Computed values

| formula | symmetry | case | theory | remark | substitution energy [eV] |
|---|---|---|---|---|---|
| Cd4Mg2Se3Te3 | Cm | zinc-for-magnesium substitution (ZnMg) (next to 3 Se and 1 Te), 1 in 6 | DFT-PBEsol | - | 1.27 |
| PbSnSSe | Cm | Br substituting for S (site 1 of 2), 1 in 9 | DFT (r2SCAN) | doubtful | 0.10 |